crystal  space group  system  functional  remark  result
ruthenium metal  P63/mmc  Mn on Ru's site at the top of the slip by 1/3[1-100] on (0001)  DFT-r2SCAN  not checked against measurements; the reference site may not be converged; this method probably overstates the magnetism  ΔE_seg (site adjacent to the fault plane, nearest position, negative = segregation favored) -0.364 eV; Δγ per 1% of sites (dilute random solution estimate) -18.6 mJ/m²
tungsten  Im-3m  Be on W's site at the top of the slip by 1/2[1-11] on (110)  PBEsol on r2SCAN geometries  not checked against measurements; the reference site may not be converged  ΔE_seg (site adjacent to the fault plane, nearest position, negative = segregation favored) -0.640 eV
cadmium telluride  F-43m  Ag on Cd's site at the coherent twin boundary on (111), rotational twin, charge state -1  HSE06 on r2SCAN geometries  not checked against measurements  dopant segregation energy at the site closest to the fault plane, taken from the side of the polar fault with the lower dopant energy, negative values meaning segregation is favored 0.007 eV; minimum segregation energy over sites near the planar fault, for the side of the polar fault on which the defect has the lower energy, negative if bound to the fault 0.000 eV
substitutional Mg at the Si site 3.0 Å below the Co/Si-terminated CoSi(100) surface  -  -  r2SCAN+rVV10 on rescaled rev-vdW-DF2 geometries  the same calculation in rev-vdW-DF2 missed its lab check on pure metals; the slab may have a lower magnetic state  E_seg (vs. equivalent site 4.4 Å deep, negative when this site is preferred) 0.00 eV